Relaxed structures from a DFT study of O on Si's site at the 30° Shockley partial in Si (Fd-3m)

They can include metastable forms and reference structures, such as a clean host or a free molecule. Learned potentials proposed many of the starting structures, and made any amorphous part.

The defect in the dipole's cell (OSi575), relaxed in r2SCAN:
576
Lattice="20.5541 -18.8822 0.9265 19.5229 18.8822 -0.7957 0 0 15.3992" pbc="T T T"
Si 11.99 9.037 -0.324
Si 27.569 9.813 -0.256
Si 16.499 5.888 -0.152
Si 25.377 6.674 -0.153
Si 25.36 9.021 -0.175
Si 14.225 9.833 -0.225
Si 14.244 12.209 -0.225
Si 16.552 3.531 -0.079
Si 23.169 5.883 -0.11
Si 18.725 6.666 -0.118
Si 18.706 9.024 -0.143
Si 20.931 9.805 -0.133
Si 20.94 12.162 -0.115
Si 23.16 12.947 -0.135
Si 16.491 12.966 -0.143
Si 16.543 15.327 -0.087
Si 23.195 15.303 -0.076
Si 21.016 2.739 -0.031
Si 23.221 3.531 -0.046
Si 18.788 16.111 -0.047
Si 12.385 -0.414 0.142
Si 18.921 -0.4 0.09
Si 14.557 0.387 0.073
Si 21.127 0.386 0.077
Si 12.426 -2.783 0.267
Si 25.764 -2.733 0.266
Si 28.094 -6.64 0.403
Si 10.29 -6.041 0.436
Si 10.287 -3.732 0.435
Si 30.338 -3.409 0.441
Si 30.323 -5.809 0.497
Si 8.051 -6.736 0.557
Si 5.881 -2.779 0.667
Si 32.601 -2.692 0.79
Si 5.956 -0.396 0.841
Si 3.793 0.409 0.923
Si 39.49 -0.398 1.005
Si 37.272 0.401 1.02
Si 32.765 -0.34 1.149
Si 4.064 2.765 1.152
Si 6.332 3.532 1.237
Si 6.376 5.898 1.315
Si 33.097 3.606 1.427
Si 33.124 5.942 1.476
Si 8.624 6.654 1.515
Si 10.873 9.852 1.572
Si 9.19 -0.628 1.714
Si 10.95 2.693 1.68
Si 30.889 2.888 1.71
Si 13.135 5.882 1.678
Si 28.685 6.73 1.656
Si 15.352 9.04 1.716
Si 28.683 9.062 1.654
Si 13.174 3.517 1.763
Si 19.842 5.879 1.818
Si 26.488 5.916 1.775
Si 15.364 6.675 1.751
Si 22.06 6.663 1.817
Si 22.038 9.016 1.792
Si 17.587 9.815 1.772
Si 24.254 9.798 1.761
Si 24.255 12.147 1.775
Si 17.602 12.175 1.786
Si 19.834 12.956 1.813
Si 17.681 2.743 1.871
Si 24.327 2.753 1.893
Si 19.899 3.525 1.885
Si 26.512 3.571 1.856
Si 19.883 15.314 1.872
Si 22.11 16.108 1.866
Si 15.605 -0.402 2.048
Si 22.26 -0.399 2.01
Si 28.8 -0.367 2.012
Si 11.249 0.366 2.037
Si 17.813 0.39 2.016
Si 24.453 0.401 1.999
Si 17.942 -16.124 2.07
Si 20.174 -15.326 2.058
Si 20.228 -12.968 2.138
Si 20.184 -3.537 2.119
Si 15.729 -2.757 2.132
Si 22.402 -2.752 2.129
Si 15.814 -12.165 2.196
Si 22.461 -12.181 2.159
Si 15.819 -9.816 2.226
Si 22.483 -9.82 2.193
Si 18.035 -9.031 2.189
Si 24.716 -9.038 2.243
Si 18.017 -6.677 2.18
Si 24.709 -6.676 2.225
Si 13.573 -5.913 2.242
Si 20.234 -5.892 2.172
Si 13.531 -3.558 2.193
Si 26.904 -3.52 2.23
Si 11.388 -9.076 2.35
Si 26.94 -5.884 2.303
Si 9.173 -2.889 2.327
Si 29.126 -2.696 2.308
Si 30.87 0.616 2.257
Si 29.2 -9.843 2.398
Si 11.378 -6.736 2.371
Si 31.448 -6.644 2.452
Si 6.947 -5.966 2.504
Si 6.965 -3.626 2.543
Si 33.698 -5.896 2.631
Si 33.748 -3.533 2.69
Si 7.259 0.364 2.69
Si 36.012 -2.769 2.782
Si 2.698 -0.403 2.825
Si 0.499 0.401 2.855
Si 36.271 -0.412 2.971
Si 34.108 0.4 3.002
Si 7.476 2.706 3.145
Si 34.194 2.767 3.29
Si 32.025 6.714 3.427
Si 9.746 3.434 3.534
Si 9.751 5.828 3.474
Si 11.99 9.036 3.525
Si 29.79 3.716 3.609
Si 29.787 6.023 3.58
Si 11.985 6.654 3.575
Si 14.231 9.814 3.633
Si 27.583 9.804 3.612
Si 14.256 12.18 3.641
Si 14.317 2.736 3.731
Si 16.491 5.889 3.697
Si 23.179 5.885 3.747
Si 18.719 6.667 3.731
Si 25.387 6.683 3.709
Si 18.703 9.025 3.703
Si 25.365 9.03 3.683
Si 20.928 9.809 3.715
Si 20.943 12.167 3.73
Si 16.497 12.954 3.717
Si 23.166 12.952 3.712
Si 21.024 2.742 3.826
Si 27.649 2.776 3.758
Si 16.542 3.529 3.772
Si 23.229 3.531 3.817
Si 16.555 15.314 3.78
Si 23.214 15.31 3.766
Si 18.793 16.106 3.813
Si 18.963 -0.396 3.941
Si 21.168 0.39 3.938
Si 27.699 0.411 3.917
Si 21.266 -16.117 3.975
Si 16.877 -15.315 4.025
Si 23.511 -15.323 4.007
Si 19.063 -2.751 4.036
Si 12.23 -0.431 4.048
Si 25.529 -0.394 3.958
Si 14.444 0.385 3.954
Si 16.913 -12.96 4.102
Si 23.57 -12.963 4.087
Si 19.133 -12.174 4.076
Si 19.144 -9.817 4.11
Si 21.368 -9.033 4.117
Si 21.352 -6.676 4.106
Si 16.906 -5.895 4.107
Si 23.578 -5.896 4.136
Si 16.854 -3.541 4.057
Si 23.53 -3.539 4.077
Si 12.419 -2.779 4.124
Si 25.75 -2.743 4.122
Si 25.814 -12.187 4.156
Si 12.509 -9.838 4.248
Si 25.841 -9.818 4.181
Si 14.714 -9.034 4.163
Si 14.695 -6.684 4.156
Si 28.082 -9.037 4.297
Si 28.092 -6.656 4.252
Si 10.248 -5.923 4.295
Si 30.33 -5.835 4.345
Si 10.229 -3.56 4.299
Si 30.345 -3.447 4.286
Si 8.048 -6.731 4.419
Si 5.92 -2.798 4.509
Si 32.638 -2.737 4.611
Si 6.127 -0.433 4.623
Si 3.917 0.391 4.717
Si 30.946 0.602 4.715
Si 33.011 -0.404 4.912
Si 39.5 -0.407 4.911
Si 37.313 0.398 4.951
Si 4.078 2.755 4.989
Si 6.342 3.519 5.069
Si 33.135 3.61 5.248
Si 6.381 5.889 5.156
Si 33.14 5.946 5.323
Si 30.944 2.842 5.421
Si 8.628 6.648 5.361
Si 10.872 9.846 5.425
Si 10.921 2.68 5.545
Si 13.123 5.873 5.533
Si 28.695 9.037 5.532
Si 13.156 3.503 5.618
Si 26.505 5.896 5.626
Si 15.358 6.664 5.607
Si 28.711 6.695 5.557
Si 15.352 9.028 5.574
Si 22.034 9.019 5.641
Si 17.588 9.805 5.624
Si 24.249 9.803 5.612
Si 24.247 12.15 5.63
Si 17.611 12.163 5.639
Si 17.68 2.746 5.718
Si 24.357 2.743 5.747
Si 19.894 3.529 5.732
Si 26.557 3.543 5.69
Si 19.841 5.884 5.666
Si 22.057 6.667 5.664
Si 19.841 12.952 5.663
Si 19.898 15.309 5.721
Si 22.126 16.108 5.71
Si 29.017 -0.35 5.752
Si 17.832 0.393 5.841
Si 17.955 -16.117 5.932
Si 20.181 -15.318 5.918
Si 15.636 -0.403 5.855
Si 22.279 -0.399 5.893
Si 24.486 0.392 5.897
Si 20.234 -12.96 5.994
Si 15.826 -12.158 6.044
Si 22.464 -12.173 6.014
Si 22.487 -9.813 6.045
Si 18.04 -9.027 6.042
Si 18.017 -6.674 6.035
Si 20.235 -5.89 6.026
Si 13.537 -3.561 6.043
Si 20.183 -3.535 5.974
Si 15.735 -2.757 5.975
Si 22.401 -2.753 5.986
Si 11.09 0.346 5.987
Si 15.824 -9.81 6.078
Si 24.721 -9.032 6.095
Si 24.718 -6.668 6.075
Si 13.578 -5.914 6.087
Si 26.953 -5.876 6.15
Si 26.927 -3.509 6.075
Si 29.163 -2.688 6.144
Si 29.2 -9.85 6.249
Si 11.39 -9.075 6.181
Si 11.381 -6.738 6.176
Si 31.445 -6.653 6.31
Si 9.145 -2.879 6.305
Si 6.939 -5.967 6.365
Si 6.945 -3.628 6.425
Si 33.698 -5.91 6.484
Si 33.75 -3.55 6.54
Si 36.007 -2.771 6.637
Si 2.786 -0.405 6.632
Si 7.087 0.392 6.642
Si 0.598 0.401 6.678
Si 36.195 -0.407 6.862
Si 34.009 0.431 6.889
Si 9.139 -0.624 6.955
Si 7.445 2.724 7.015
Si 34.172 2.784 7.149
Si 9.742 5.834 7.33
Si 32.036 6.705 7.278
Si 9.729 3.443 7.391
Si 29.856 5.852 7.436
Si 11.98 6.655 7.428
Si 11.988 9.038 7.38
Si 29.902 3.473 7.473
Si 16.496 5.89 7.55
Si 25.382 6.673 7.545
Si 25.362 9.02 7.526
Si 14.23 9.815 7.487
Si 27.576 9.8 7.462
Si 14.257 12.182 7.496
Si 14.328 2.736 7.578
Si 27.689 2.755 7.607
Si 16.547 3.533 7.622
Si 23.173 5.882 7.591
Si 18.721 6.669 7.582
Si 18.703 9.026 7.558
Si 20.927 9.808 7.568
Si 20.938 12.165 7.586
Si 16.503 12.949 7.563
Si 23.157 12.951 7.567
Si 16.567 15.307 7.622
Si 23.193 15.307 7.626
Si 21.019 2.739 7.669
Si 23.226 3.528 7.652
Si 18.808 16.106 7.659
Si 21.287 -16.115 7.823
Si 12.379 -0.415 7.842
Si 18.928 -0.398 7.797
Si 25.718 -0.39 7.798
Si 14.551 0.387 7.773
Si 21.138 0.386 7.79
Si 27.963 0.421 7.751
Si 16.87 -15.317 7.882
Si 23.527 -15.322 7.851
Si 23.579 -12.962 7.934
Si 19.133 -12.173 7.93
Si 16.846 -3.54 7.91
Si 23.546 -3.53 7.926
Si 19.056 -2.752 7.888
Si 16.912 -12.961 7.956
Si 25.822 -12.19 8.002
Si 19.148 -9.816 7.962
Si 25.845 -9.82 8.03
Si 14.709 -9.04 8.016
Si 21.372 -9.03 7.968
Si 14.685 -6.69 8.011
Si 21.361 -6.672 7.956
Si 16.896 -5.895 7.96
Si 23.588 -5.889 7.986
Si 12.424 -2.784 7.968
Si 25.776 -2.744 7.97
Si 12.496 -9.83 8.1
Si 28.084 -9.036 8.148
Si 28.093 -6.654 8.104
Si 10.29 -6.043 8.139
Si 10.285 -3.733 8.136
Si 30.342 -3.434 8.143
Si 30.328 -5.826 8.2
Si 8.053 -6.744 8.266
Si 5.878 -2.775 8.368
Si 32.635 -2.742 8.453
Si 5.95 -0.392 8.541
Si 3.785 0.411 8.625
Si 39.581 -0.409 8.723
Si 32.949 -0.414 8.794
Si 37.4 0.396 8.75
Si 4.062 2.766 8.852
Si 6.331 3.532 8.937
Si 6.375 5.899 9.016
Si 33.135 3.601 9.137
Si 33.138 5.937 9.181
Si 8.624 6.655 9.217
Si 10.873 9.856 9.278
Si 9.184 -0.626 9.412
Si 10.948 2.694 9.379
Si 13.132 5.882 9.38
Si 28.721 6.656 9.361
Si 15.353 9.036 9.429
Si 28.7 9.01 9.358
Si 30.983 2.754 9.461
Si 13.171 3.518 9.464
Si 26.54 3.549 9.507
Si 19.84 5.88 9.517
Si 26.503 5.896 9.457
Si 15.363 6.672 9.458
Si 22.057 6.664 9.512
Si 22.036 9.017 9.49
Si 17.587 9.811 9.478
Si 24.252 9.799 9.458
Si 24.254 12.147 9.474
Si 17.605 12.171 9.497
Si 19.835 12.954 9.519
Si 17.679 2.742 9.569
Si 24.35 2.742 9.575
Si 19.896 3.526 9.58
Si 19.887 15.311 9.582
Si 22.113 16.108 9.573
Si 15.599 -0.404 9.746
Si 22.308 -0.399 9.705
Si 11.244 0.366 9.737
Si 17.805 0.389 9.713
Si 24.526 0.392 9.687
Si 17.963 -16.121 9.78
Si 20.188 -15.32 9.765
Si 20.236 -12.963 9.845
Si 20.189 -3.534 9.821
Si 15.727 -2.759 9.832
Si 22.41 -2.751 9.832
Si 29.025 -0.348 9.793
Si 15.825 -12.165 9.901
Si 22.467 -12.176 9.863
Si 15.824 -9.816 9.93
Si 22.488 -9.816 9.896
Si 18.039 -9.029 9.892
Si 24.721 -9.034 9.945
Si 18.02 -6.675 9.882
Si 24.716 -6.671 9.927
Si 13.571 -5.917 9.945
Si 20.239 -5.889 9.874
Si 13.529 -3.561 9.894
Si 26.922 -3.517 9.93
Si 26.949 -5.881 10.004
Si 9.171 -2.886 10.026
Si 29.15 -2.699 10.018
Si 29.199 -9.842 10.104
Si 11.388 -9.083 10.056
Si 11.376 -6.741 10.074
Si 31.214 0.479 10.114
Si 31.446 -6.639 10.165
Si 6.944 -5.961 10.202
Si 6.962 -3.621 10.243
Si 33.699 -5.893 10.338
Si 33.746 -3.526 10.387
Si 7.254 0.366 10.39
Si 36.025 -2.781 10.478
Si 2.716 -0.404 10.545
Si 0.524 0.399 10.587
Si 34.247 0.369 10.621
Si 36.384 -0.442 10.675
Si 7.476 2.707 10.846
Si 34.205 2.727 10.995
Si 32.018 6.684 11.128
Si 9.746 3.435 11.235
Si 9.751 5.828 11.176
Si 11.989 9.037 11.229
Si 29.811 3.577 11.336
Si 29.809 5.92 11.3
Si 11.985 6.654 11.277
Si 14.226 9.824 11.34
Si 27.584 9.799 11.292
Si 14.317 2.735 11.43
Si 27.623 2.783 11.437
Si 16.492 5.885 11.4
Si 23.18 5.881 11.435
Si 18.719 6.666 11.431
Si 25.391 6.672 11.39
Si 18.704 9.024 11.406
Si 25.367 9.021 11.373
Si 20.929 9.808 11.416
Si 14.247 12.196 11.352
Si 20.944 12.165 11.434
Si 16.493 12.956 11.423
Si 23.167 12.951 11.413
Si 21.027 2.74 11.515
Si 16.542 3.526 11.472
Si 23.234 3.527 11.496
Si 16.545 15.314 11.488
Si 23.216 15.309 11.47
Si 18.786 16.105 11.519
Si 18.962 -0.4 11.627
Si 21.167 0.387 11.613
Si 27.781 0.445 11.613
Si 21.275 -16.115 11.682
Si 16.879 -15.322 11.737
Si 23.517 -15.32 11.712
Si 19.059 -2.754 11.733
Si 12.227 -0.432 11.746
Si 25.599 -0.391 11.66
Si 14.441 0.384 11.652
Si 16.91 -12.97 11.809
Si 23.575 -12.96 11.791
Si 19.131 -12.176 11.781
Si 19.145 -9.819 11.813
Si 21.37 -9.03 11.819
Si 21.358 -6.673 11.808
Si 16.901 -5.902 11.807
Si 23.586 -5.888 11.838
Si 16.851 -3.547 11.756
Si 23.545 -3.532 11.78
Si 12.417 -2.779 11.823
Si 25.772 -2.734 11.823
Si 25.816 -12.182 11.859
Si 25.844 -9.813 11.884
Si 14.706 -9.049 11.865
Si 14.691 -6.695 11.858
Si 12.503 -9.861 11.951
Si 28.081 -9.03 12.002
Si 28.091 -6.647 11.958
Si 10.246 -5.922 11.993
Si 10.227 -3.559 11.998
Si 30.332 -3.436 11.998
Si 8.048 -6.735 12.108
Si 30.32 -5.825 12.059
Si 5.92 -2.795 12.209
Si 32.576 -2.65 12.245
Si 32.702 -0.249 12.229
Si 6.132 -0.431 12.33
Si 3.924 0.392 12.432
Si 39.494 -0.41 12.637
Si 37.302 0.398 12.681
Si 4.082 2.756 12.693
Si 6.345 3.521 12.771
Si 6.384 5.891 12.857
Si 32.994 3.43 12.958
Si 33.065 5.822 13.017
Si 8.63 6.651 13.062
Si 10.873 9.852 13.126
Si 10.923 2.68 13.244
Si 13.125 5.871 13.232
Si 28.695 6.703 13.224
Si 28.688 9.043 13.21
Si 30.735 2.617 13.274
Si 13.158 3.502 13.318
Si 26.492 5.899 13.319
Si 15.359 6.664 13.307
Si 15.352 9.029 13.274
Si 22.036 9.015 13.337
Si 17.588 9.806 13.326
Si 24.252 9.797 13.306
Si 24.25 12.145 13.327
Si 17.609 12.166 13.342
Si 17.684 2.743 13.414
Si 24.338 2.746 13.436
Si 19.899 3.526 13.426
Si 26.533 3.55 13.382
Si 19.843 5.881 13.363
Si 22.06 6.663 13.357
Si 19.84 12.952 13.365
Si 19.893 15.31 13.424
Si 22.123 16.106 13.412
Si 15.636 -0.404 13.55
Si 17.832 0.39 13.532
O 30.357 0.979 13.491
Si 17.958 -16.118 13.638
Si 20.184 -15.315 13.622
Si 22.255 -0.404 13.567
Si 29.031 -0.065 13.565
Si 24.453 0.393 13.555
Si 20.238 -12.957 13.697
Si 15.766 -12.226 13.745
Si 22.469 -12.163 13.715
Si 22.498 -9.799 13.746
Si 18.015 -9.055 13.741
Si 18.004 -6.695 13.734
Si 20.224 -5.903 13.724
Si 13.536 -3.562 13.741
Si 20.176 -3.545 13.671
Si 15.733 -2.758 13.672
Si 22.394 -2.758 13.68
Si 11.094 0.347 13.688
Si 15.794 -9.859 13.777
Si 24.735 -9.005 13.796
Si 24.744 -6.63 13.777
Si 13.576 -5.916 13.785
Si 26.99 -3.407 13.779
Si 11.386 -9.078 13.875
Si 11.379 -6.74 13.872
Si 26.986 -5.807 13.852
Si 29.252 -2.501 13.851
Si 29.201 -9.846 13.95
Si 31.439 -6.645 14.011
Si 9.147 -2.878 14.004
Si 6.939 -5.966 14.055
Si 6.946 -3.627 14.121
Si 33.67 -5.844 14.17
Si 33.695 -3.453 14.22
Si 35.968 -2.747 14.325
Si 2.779 -0.407 14.343
Si 7.095 0.392 14.344
Si 0.586 0.399 14.395
Si 36.002 -0.375 14.502
Si 33.725 0.449 14.484
Si 9.146 -0.625 14.658
Si 7.448 2.724 14.716
Si 34.128 2.759 14.856
Si 9.745 5.833 15.029
Si 32.018 6.694 14.966
Si 9.732 3.443 15.091
Si 29.807 5.94 15.131
Si 11.983 6.655 15.126
Si 29.792 3.599 15.188
Si 14.332 2.735 15.277
Si 27.609 2.797 15.341
Si 21.289 -16.116 15.524
Si 25.576 -0.389 15.489
Si 27.753 0.452 15.461
Si 16.837 -15.333 15.574
Si 23.528 -15.321 15.551
Si 23.581 -12.961 15.633
Si 19.116 -12.182 15.625
Si 16.843 -3.543 15.607
Si 23.539 -3.534 15.621
Si 19.052 -2.754 15.585
Si 16.891 -12.977 15.651
Si 25.823 -12.187 15.701
Si 19.139 -9.825 15.659
Si 25.848 -9.815 15.728
Si 14.702 -9.046 15.711
Si 21.365 -9.034 15.666
Si 14.682 -6.694 15.706
Si 21.355 -6.677 15.653
Si 16.892 -5.899 15.657
Si 23.582 -5.89 15.683
Si 12.492 -9.837 15.791
Si 28.084 -9.026 15.845
